At the RPBE on r2SCAN+rVV10 geometries level, a shorted capacitor of wurtzite Al0.67Sc0.33N (0001) between Al(111) electrodes (8 cation planes thick, ordered alloy with zigzag chains of the rarer cation, fcc Al strained to fit the film, abrupt single-domain model, with 2/3 N added for each outermost cation at its top interface, polarized toward the top interface) (remark: not checked against measurements; an electrode reconstructed; an electrode reconstructed in the reference capacitor; includes any change in the interface's reconstruction) shows an energy change from the stoichiometric interface (relative to N2 at 0 K, uncorrected) of -1.83 eV per N added.